Calculated properties

Compound  Space group  Case  Theory  Remark  Result
RbO  Cmce  -  GGA-PBEsol  -  average ε$_∞$ 2.837; directionally averaged long-wavelength refractive index 1.684
A15 V3Ge  Pm-3n  +2.4% uniaxial strain along [110], other dimensions held  r²SCAN  -  average DOS within approximately ±0.2 eV of the Fermi level 1.368 states/eV per atom; E(ε) − E(0) 5.660 meV/atom; σ$_{uniaxial}$ (tensile > 0) 6.200 GPa
tetragonal GeSi$_6$C  P$\bar{4}$2m  -  LDA  -  ΔE$_f$ 0.19 eV atom⁻¹
orthorhombic MnAu$_5$  Cmmm  at the lattice parameters of MnPd$_5$  r²SCAN  -  lowest zone-center optical phonon frequency (negative if imaginary) 91.53 1/cm
monoclinic In$_3$AlAs$_3$Sb  Pm  -  SOGGA  -  compression modulus 56 GPa
Cd2HgIn3Sb3S3  Cm  -  PET-OMAD-S+D3(BJ) (machine-learned potential)  -  shear modulus (VRH average) 15.53 GPa; Hill Young's modulus E$_H$ 42.15 GPa; largest normal-mode wavenumber at the simulation cell's Brillouin-zone center 290.2 1/cm; energy relative to the composition-weighted average of CdInSbS and HgInSbS in their R3m forms -0.247 meV/atom; Poisson's ratio (Voigt–Reuss–Hill average) 0.357; polycrystalline longitudinal sound velocity 3.441 km/s
hexagonal SrAuAs  P6$_3$/mmc  at the lattice parameters of SrAgAs  r²SCAN  -  mean nearest-neighbour (NN) spacing 2.865 angstrom; mean distance d$_{avg}$ of the 3 nearest atoms from the Au site 2.620 angstrom
monoclinic Nb$_5$VMo$_2$  C2  -  HSE  -  average DOS within approximately ±0.4 eV of the Fermi level 0.783 states/eV per atom; largest normal-mode wavenumber at the simulation cell's Brillouin-zone center 249.8 1/cm; energy relative to the composition-weighted average of V$_3$Mo and Nb$_3$Mo in their Immm forms 26.48 meV/atom
trigonal Zr$_3$NiIn$_2$  P$\bar{3}$m1  -  r²SCAN  -  magnetization M 0.11 μ_B/atom
trigonal Al$_2$BP$_2$As  P3m1  -0.5% (0001) biaxial strain  GGA-PBEsol  -  E(ε) − E(0) 0.576 meV/atom; half-trace of the in-plane stress tensor (compression negative) -0.996 GPa
Sr2GeO4  P21/m  -  PET-OMAD-S+D3(BJ) (machine-learned potential)  -  mean atomic volume 15.0 Å³/atom
NbPd2Cu  P4/mmm  -  HISS  doubtful: it relaxed to a cell whose proportions differ from the given one's by over 8%  average DOS within approximately ±0.2 eV of the Fermi level 0.370 states/eV per atom; spin polarization near the Fermi level 84.62 %; shear modulus (VRH average) 36.79 GPa; Hill Young's modulus E$_H$ 102.5 GPa; elastic stiffness coefficient c$_{11}$ 200.1 GPa; elastic stiffness coefficient c$_{12}$ 120.2 GPa